Calculations on a Cr interstitial next to substitutional B in silicon (charge +1, Cs but nearly C3v symmetry) with HSE06 at r²SCAN's lattice yield an average B–Si bond length (3 bonds of the defect B, 64-site supercell, single k-point) of 2.131 Å.